DFT results

Compound; System; Theory; Remark; Result
clean (110) surface of RuAl; "surface Ru atom (bonded to 6 Al and 4 Ru, and to C of the adsorbate; 0.2 Å above the adsorbate-free surface's top heavy atom) beside reacted CF3 (split into CF (on Ru) and 2 × F (on Al and Ru)), surface coverage 1.00 nm⁻²"; r2SCAN ΔSCF on r2SCAN+rVV10 geometries; "its lab check passed, but had no case like this; its calibration, in a metal, may not carry over; other products may be lower"; Ru 3d5/2 BE (vs. EF, one-point calibration to experiment) 279.93 eV
clean (110) surface of tungsten; recoil ejection of W from the surface, kick along the outward normal to the W atom, which has 10 W-W bonds to the surface and is outermost, 0.85 nm² cell at 0 K; r2SCAN molecular dynamics; "this method missed its lab check on differences between elements' cohesive energies; the free atom's calculated spin isn't the real one's; from the kinematics of one elastic head-on hit from behind, so not a sputtering threshold"; "minimum He projectile energy E_min for the threshold recoil 128 eV; minimum Ne projectile energy E_min for the threshold recoil 29.9 eV; minimum Ar projectile energy E_min for the threshold recoil 18.2 eV; minimum Kr projectile energy E_min for the threshold recoil 12.4 eV; minimum Xe projectile energy E_min for the threshold recoil 11.0 eV; threshold incident electron energy Eth for knock-on ejection 572 keV"
gas-phase reaction SeMe(SiMe3) → SeMe + SiMe3; -; a collision-limit estimate on r2SCAN-D4//PBE0-D3(BJ); not checked against measurements; "log₁₀ of the upper-bound high-pressure-limit rate coefficient in s⁻¹ at 200 °C -16.5; log₁₀ of the upper-bound high-pressure-limit rate coefficient in s⁻¹ at 300 °C -10.4; log₁₀ of the upper-bound high-pressure-limit rate coefficient in s⁻¹ at 400 °C -6.2"
gaseous Rh(CO)(N2); name: carbonyl(dinitrogen)rhodium; binary-encounter-Bethe (BEB) theory on Hartree-Fock orbitals with an ωB97M-V threshold; "not checked against measurements; Hartree-Fock's electronic state may differ from DFT's"; "σ_ion (total, electron impact, 8 eV) 0.0319 Å²; σ_ion (total, electron impact, 10 eV) 0.323 Å²; σ_ion (total, electron impact, 12 eV) 0.926 Å²; σ_ion (total, electron impact, 15 eV) 2.00 Å²; σ_ion (total, electron impact, 20 eV) 3.74 Å²; σ_ion (total, electron impact, 30 eV) 6.92 Å²"
gaseous GeH2(iPr)⁺; singlet, cation of: dihydrido(isopropyl)germanium; ωB97X-D3(BJ); -; "central atom–ligand distance d(Ge–H) 1.522 Å; central atom–ligand distance d(Ge–C) 1.894 Å; C-Ge-H bond angle (min.) 119 °; θ_max(C–Ge–H) 121 °; H-Ge-H bond angle 118 °"
amorphous oxide with a metal composition of In:Ga:Zn = 2:3:1; "O atom (bonded to 2 In and 1 Ga; 3.48 Å from the defect) at an O vacancy holding one H (charge -1; as H on metal; the missing O was bonded to 1 In and 2 Ga; nearest metals Ga at 1.6 Å, Ga at 2.2 Å, In at 2.5 Å, Ga at 2.7 Å and Ga at 3.5 Å)"; r2SCAN; "such values missed their lab check; a learned potential made the glass; it may ionize in a larger cell; metals trap two of the electrons, and in HSE06 such forms are almost never as stable as charge +1"; "C_Q (e²qQ/h) of ¹⁷O 5.66 MHz; η (EFG) 0.39"
monoclinic hafnium oxide; P substituting for Hf, total magnetization (μB): 0 for q = +1, 1 for q = 0, metastable minimum for q = +1; r2SCAN; "one charge is never the lowest (negative U); the carrier changes its orbital on the way; one vibration describes it poorly; the host also self-traps holes; such barriers missed their lab check, and real ones can be far lower"; hole capture barrier Eb (classical, CCD, initial charge state q = 0) 0.00 eV
the reaction Ti(CH3CH(CH3)O)4* → Ti(CH3CH(CH3)O)3* + CH3CH(CH3)O* on Si-terminated C54-TiSi2(111); -; harmonic transition-state theory on RPBE//rev-vdW-DF2; the reactant is unbound in this method, so this means little; "log10(k1/s⁻¹), forward step, T = 200 °C 2.0; log10(k1/s⁻¹), forward step, T = 300 °C 3.9; log10(k1/s⁻¹), forward step, T = 400 °C 5.3"
amorphous oxide of In and Ga in the atomic ratio 1:5; Ga atom (bonded to 5 O at 1.91 to 2.07 Å), pristine, quenched model 1; r2SCAN; "such values missed their lab check; a learned potential made the glass"; "⁷¹Ga quadrupole coupling C_Q (eQV_zz/h) 15.5 MHz; η (EFG) 0.25"
the antiphase boundary on (0 0 1) with displacement vector 1/2[1 0 0] in fluorite PtAl2; -; r2SCAN; -; largest Voronoi-vertex distance to the nearest nucleus 2.56 Å
amorphous oxide of In and Ga in the atomic ratio 1:1; "O atom (bonded to 3 In and 1 Ga; 3.22 Å from the defect) at interstitial H (charge -1; as a hydroxyl; nearest metals Ga at 2.4 Å, Ga at 2.5 Å, In at 2.7 Å, In at 2.7 Å and Ga at 2.7 Å)"; r2SCAN; "not checked against measurements; a learned potential made the glass; metals trap two of the electrons, and in HSE06 such forms are almost never as stable as charge +1; includes a lasting rearrangement of the glass; without the cell's charged background, about 0.2 eV higher per unit of positive charge; with the core hole its sign may differ"; "initial-state O 1s binding energy relative to the average for oxygen in the defect-free film 0.03 eV; initial-state O 1s core-level shift (CLS) from the same atom's binding energy in the pristine structure 0.05 eV"
zirconium-doped rocksalt Al0.75Sc0.25N, dopant site fraction 6.25%, compensating cation-vacancy site fraction 2.08%; 0 GPa, Al32Sc12Zr3N48 quasirandom supercell, single configuration; HSE06 on r2SCAN+rVV10 geometries; the same calculation in r2SCAN+rVV10 missed its lab check; relative energy (wurtzite phase = 0) 124.9 meV per formula unit
the gas-phase dissociative electron attachment e⁻ + Hf(EtCp) → Hf + EtCp⁻; -; ωB97M-V//ωB97X-D3(BJ); "not checked against measurements; an atom's spin-orbit lowering may be too small"; minimum energy thermochemically required for the reaction at 0 K 2.49 eV
gaseous CBrI3; name: bromotriiodomethane; ωB97X-D3(BJ); -; "zero-point energy 0.182 eV; harmonic frequency of the softest vibrational mode 95 cm-1; max. harmonic vib. freq. 709 cm-1"
Ta(110) with a terrace Cl coverage of 3.3 nm⁻²; etch step *TaO + *Cl → TaOCl(g) (the Ta is an adatom, and takes Cl from the terrace), surface unit cell of 1.23 nm²; transition-state theory on RPBE//r2SCAN+rVV10; "not checked against measurements; a higher saddle may lie on the way; the products lie above the transition state"; "lg(k/s⁻¹) for passage over the barrier at 25 °C 6.8; lg(k/s⁻¹) for passage over the barrier at 250 °C 9.4; lg(k/s⁻¹) for passage over the barrier at 600 °C 10.7"
In2O3 (Ia-3) with Ta on 3.12% of the In sites (9.5×10²⁰ cm⁻³); periodic array of neutral dopants, site beside 6 O, at the undoped r2SCAN lattice, site symmetry 2, no spin-orbit coupling; TASK on r2SCAN geometries; "not checked against measurements; another form is close in energy, and other methods may prefer it"; "mean energy of the second-lowest Ta d level in the conduction band (above the valence band edge) 5.45 eV; bottom of the second-lowest Ta d level in the conduction band (above the valence band edge) 5.33 eV; top of the second-lowest Ta d level in the conduction band (above the valence band edge) 5.64 eV; filling of the second-lowest Ta d level in the conduction band 0.0 %; share on Ta of the second-lowest Ta d level in the conduction band 41 %"
single Si vacancy on Ni3Si(110) (L12 structure, Ni/Si termination); unreconstructed surface, lowest-energy termination; PBEsol; not checked against measurements; effective formation energy with chemical potentials set by the stoichiometric bulk crystal at 300 °C 1.00 eV
aqueous conversion of [Mo(OH)5(H2O)]⁻ (distorted octahedral, triplet) to [Mo(OH)5]⁻ (trigonal bipyramidal, triplet); liquid water as the balancing species; PBE0-D3(BJ)/SMD//B3LYP-D4 with no outer waters; not checked against measurements; change in standard Gibbs free energy at 25 °C -18.9 kJ/mol
addition WO2Cl2(g) + Si2H6(g) → WO(SiH3O)(SiH3)Cl2(g); -; r2SCAN-D4//ωB97X-D3(BJ); not checked against measurements; ΔHr(T = 298 K) -56.5 kJ/mol
isolated neutral Ca–Mn atom pair; lowest unrestricted SCF solution located; scalar-relativistic r2SCAN; -; "⟨S²⟩ at 1.8 Å 4.07; ⟨S²⟩ at 2 Å 4.43; ⟨S²⟩ at 2.2 Å 4.83; ⟨S²⟩ at 2.4 Å 9.11; ⟨S²⟩ at 2.6 Å 9.23; ⟨S²⟩ at 2.8 Å 9.32"
alpha-AlF3 (01-12) slab with one surplus AlF3 formula unit on the surface; ligand transfer F* + Al(CH3)3 → CH3* + AlF(CH3)2, which hands CH3 to the added Al atom (originally bonded to 5 F), surface unit cell of 1.92 nm²; transition-state theory on ωB97M-V//r2SCAN+rVV10; "r2SCAN+rVV10 missed its lab check on barriers; a higher saddle may lie on the way; much of the barrier may be the way back from a partly reacted state; the barrier may be largely the molecule's release from another site; the products lie above the transition state"; "common logarithm of the reaction frequency per free site in s⁻¹ at 350 °C, gas supplied at 1 Torr 2.3; base-10 logarithm of the forward rate constant in s⁻¹ at 150 °C, with the adsorbed state as the initial state -3.2; base-10 logarithm of the forward rate constant in s⁻¹ at 250 °C, with the adsorbed state as the initial state 0.1; base-10 logarithm of the forward rate constant in s⁻¹ at 350 °C, with the adsorbed state as the initial state 2.4"
the reaction Ru(Me-amd)2* + O* → Ru(Me-amd)* + CH3NC(CH3)(O)NCH3* on Ru(10-15); Me-amd: N,N'-dimethylacetamidinate; rev-vdW-DF2; "this method missed its lab check; the saddle is only one stage's, and another may be higher; the barrier may be too low, as DFT didn't follow the whole path; the barrier may be far too high, as the path may not begin at the reactant's lowest pose; DFT didn't follow the whole path"; activation barrier with respect to the separately adsorbed reactants 2.10 eV
gaseous Sn(OtBu); name: (tert-butoxo)tin; r2SCAN-D4//ωB97X-D3(BJ); not checked against measurements; "IP_vert 6.52 eV; adiabatic ionization energy 6.27 eV; EA_vert 0.89 eV; adiabatic electron affinity 1.04 eV; anion VDE 1.11 eV"
sublimation 1/2 Rh2(C3H3N2)2(CO)4(s) → RhC5H3N2O2(g) (C3H3N2 has SMILES c1cn[n-]c1); 4 formula units per primitive unit cell of the Pnma molecular crystal; r2SCAN-D4//rev-vdW-DF2; the same calculation in rev-vdW-DF2 missed its lab check on differences between like compounds; "static sublimation energy without vibrational contributions 176.5 kJ/mol; subl. enthalpy (298 K, ΔE_static − 2RT approximation) 171.5 kJ/mol"